Calculated properties

Ba4FeTaO8 [Cmmm] was studied in r²SCAN+U, where its elastic constant C11 equals 202 GPa, its elastic constant C12 equals 77.1 GPa, its elastic constant C13 equals 52.2 GPa, its elastic constant C22 equals 185 GPa, its elastic constant C23 equals 76.2 GPa and its elastic constant C33 equals 202 GPa.
Within r2SCAN, CaAu2 [Imma, #74] is found to have an elastic constant C44 of 15.1 GPa, an elastic constant C55 of 16.5 GPa and an elastic constant C66 of 18.8 GPa.